Calculated properties

Within r2SCAN, La2Ti2Ta2N5 [R-3m] is found to have a cell volume per atom of 13.0 Å³ per atom.
Within r2SCAN, Ba3C3IrN3 [P-6, hexagonal] is found to have a magnetization M of 0.00 Bohr magnetons per atom.
Within PBE, Ir7Sb6Yb4 [Im-3m, cubic] is found to have a largest local moment of 0.17 μB, a J_s of 0.02 T, an absolute DOS spin polarization at E_F of 52 % and an energy of the lowest non-ferromagnetic order relative to the ferromagnetic state of 1 meV per magnetic atom.
As6Mg4Pd7 [Im-3m, cubic] was studied in PBE, where its magnetization M equals 0.00 Bohr magnetons per atom.
MnTe2Tl [I-4m2, tetragonal] was studied in r2SCAN, where its magnetization M equals 1.00 Bohr magnetons per atom.
Within LAK, K2NaP [P6_3/mmc, hexagonal] is found to have a ΔE_f of -0.42 eV per atom.
SSe3SnTl4 [Cc, monoclinic] was studied in r²SCAN+rVV10, where its ΔE_f equals -0.48 eV per atom.
Within r²SCAN+U, CoFe3O6 [P1] is found to have a density of 4.95 g/cc.
Cs3Ru4P5 [C2/m] was studied in r2SCAN, where its density equals 5.39 g/cc, its E_hull (compound itself excluded from the hull) equals 35 meV per atom, its cohesive energy of the solid equals 4.36 eV per atom and its DOS at E_F equals 0.29 per eV per atom.
half-Heusler PtSnZr was studied in PBE0, where its cell volume per atom equals 21.4 Å³ per atom.
Within r2SCAN, Au2BaPb2 [I4/mmm, tetragonal] (nonmagnetic calculation) is found to have a density of 10.75 g/cc, a cohesive energy of the solid of 3.40 eV per atom and a DOS at E_F of 0.40 per eV per atom.
Bi3LaO2Se4 [R3m, rhombohedral] was studied in r²SCAN with spin-orbit coupling, where its r2SCAN spin splitting at the valence band maximum equals 3 meV, its r2SCAN Rashba coefficient α_R at the valence band maximum equals 0.32 eV Å, its proportion of spin along one axis at the top of the valence band (r2SCAN meta-GGA) equals 50 %, its overall uniaxial spin fraction at the valence band maximum in r²SCAN equals 50 % and its r²SCAN spin-splitting energy ΔE at the CBM equals 18 meV.